DFT results

Crystal, Space group, Theory, Remark, Energy of mixing from Fe3Co2 and Fe3Ni2 in the Fmmm structure [meV/atom]
Fe6Co3Ni, Amm2, SOGGA, doubtful: the cell and its end members may not have kept one structure, 24.71